- GaVO4 [P-1], temperature: 300: Boltzmann equation in r2SCAN Tr(κ_L)/3 at 300 K from DFT (r2SCAN) and the Boltzmann transport equation 4.28 W/m·K, lowest directional κ_L at 300 K (r2SCAN, phonon BTE) 3.96 W/m·K, highest-to-lowest directional ratio of lattice thermal conductivity κ_l at 300 K obtained by solving the BTE with r2SCAN force constants 1.20, mean phonon Γ/ω (r2SCAN, 300 K) 2.2 %, r2SCAN coherence fraction κ_C/(κ_P + κ_C) at 300 K 13 %